{"compound": "theophrastite (H₂NiO₂)", "method": "r²SCAN", "net magnetic moment [μB/atom]": 0.4}
{"compound": "Mn₂Fe₃", "system": "(001)-oriented slab, thickness ≈ 13 Å, indexed as {310} in the underlying cubic cell, Co substituted for the outermost Mn", "method": "r²SCAN", "net magnetic moment [μB/atom]": 2.0}
{"compound": "(110)-oriented L21 Ni₂MnIn surface", "system": "film thickness 8.6 Å", "method": "GGA-PBE", "net magnetic moment [μB/atom]": 1.1}
{"compound": "Be₂B", "system": "(111)-oriented slab, ca. 11 Å thick, outermost beryllium exchanged for manganese", "method": "RPBE", "net magnetic moment [μB/atom]": 0.5}